Within r2SCAN on HSE06 geometries, a complex of an O interstitial and an O interstitial in monoclinic Ga2O3 (charge -1, spin 1/2, about Ci symmetry, nucleus: Ga with 4 O at 1.84 to 1.88 Å, 2.48 Å from the atom with the most spin, mean of 2 alike) (remark: this charge is never the stable one; the isotropic part lacks core polarization; in a test radical the isotropic part was over 25% off the all-electron value) is found to have an A_iso(⁶⁹Ga) of -8.59 MHz and an anisotropic part (A∥ − a_iso)/2 of the ⁶⁹Ga hyperfine interaction of 0.86 MHz.

Within DD-PBE0 on HSE06 geometries, a complex of a B dopant on a Ga site and a vacancy on the Ga sublattice in wurtzite GaN (P63mc) (charge -1, spin 1, about C1 symmetry, nucleus: Ga with 4 N at 1.92 to 1.96 Å, 5.26 Å from the atom with the most spin) (remark: the isotropic part lacks core polarization) is found to have an A_iso(⁶⁹Ga) of -46.9 MHz and an anisotropic part (A∥ − a_iso)/2 of the ⁶⁹Ga hyperfine interaction of 0.41 MHz.

Within hybrid DFT (HSE06), a gallium–phosphorus divacancy in zinc-blende GaP (charge +1, spin 1/2, about Cs symmetry, nucleus: Ga with 4 P at 2.31 to 2.41 Å, 4.48 Å from the atom with the most spin, mean of 2 alike) (remark: the isotropic part lacks core polarization) is found to have an A_iso(⁶⁹Ga) of -16.5 MHz and an anisotropic part (A∥ − a_iso)/2 of the ⁶⁹Ga hyperfine interaction of -0.45 MHz.

A complex of a N dopant on an As site and a vacancy on the As sublattice in zinc-blende GaAs (charge 0, spin 1/2, about C1 symmetry, nucleus: Ga with 1 N at 2.04 Å and 3 As at 2.49 to 2.50 Å, 3.41 Å from the atom with the most spin) was studied in DD-PBE0 on HSE06 geometries (remark: this charge is never the stable one; the isotropic part lacks core polarization), where its A_iso(⁶⁹Ga) equals 100 MHz and its anisotropic part (A∥ − a_iso)/2 of the ⁶⁹Ga hyperfine interaction equals 4.45 MHz.

Within r2SCAN on HSE06 geometries, a complex of a Li dopant on a Zn site and a N dopant on an O site in Ga1 In1 O4 Zn1 (P2/m) (Ga and Zn ordered in rows, charge +3, spin 1/2, on the O site with 2 Ga and 2 Zn at a mean 1.99 Å, about C1 symmetry, nucleus: Ga with 5 O at 1.86 to 2.12 Å, 3.25 Å from the atom with the most spin) (remark: the isotropic part lacks core polarization; in a test radical the isotropic part was over 25% off the all-electron value) is found to have an A_iso(⁶⁹Ga) of 33.1 MHz and an anisotropic part (A∥ − a_iso)/2 of the ⁶⁹Ga hyperfine interaction of 3.16 MHz.